Computed values

Formula; Space group; System; Functional; Remark; Result
ilmenite ZnSnO3; -; Re replacing Zn (Re_Zn), 1-in-8 replacement; r²SCAN+D3(BJ)-ATM; -; net spin moment of the cell 3 μB
Sr2Ca2SbBiO; I4mm; (100) facet, 4.8 Å thin film; r²SCAN; -; "mean distance to the nearest neighbour 2.704 Å; distance between the film's outermost nuclei 2.946 Å; shortest distance between two atoms 2.345 Å"
L12 PtCu3; -; Sn replacing Pt (Sn_Pt), 1-in-8 replacement; AM05; -; density of states within about 0.4 eV of the Fermi level 0.303 states/eV per atom
KSr2RuO5; Immm; (100) facet, 7.7 Å thin film; HISS; "not the ground state; doubtful: this k-mesh is coarse for a metal"; electron affinity 1.77 eV
Al3AsSb2; I-4m2; -; HSE06; -; volume 27.1 Å³/atom
RbHS; R3m; (11-20) surface, 10.3 Å film; HSE12s; -; ionization potential 5.39 eV
VMoMnFeAl; R3m; (11-20) facet, 6.1 Å thin film; LDA; -; work function 5.08 eV
Y4RuIr2; R-3m; neutral H interstitial (H_i), 28-atom supercell, referenced to the pure elements; rev-vdW-DF2; doubtful: it includes the strain energy of another functional's geometry; formation energy -0.62 eV
Ti4NiPt3Ge4; P-43m; -; r²SCAN; -; "transverse speed of sound in a polycrystal 2.809 km/s; elastic Debye temperature 364.5 K"
Cu6MnWSe8; P-4m2; P substituting for Se (next to 3 Cu and 1 Mn), 1 in 16; BEEF-vdW; -; computed gap between filled and empty levels 0.000 eV
Li2H6PtO6; P-3; Cd replacing Li (Cd_Li), 1-in-6 replacement; r²SCAN+D3(BJ); -; "net spin moment of the cell 0.999 μB; largest spin moment on one atom 0.205 μB"
La2RhPtP2; P3m1; neutral Rh antisite on the P site (Rh_P) (next to 3 Rh), 54-atom supercell, referenced to the pure elements; PBEsol; doubtful; formation energy 3.00 eV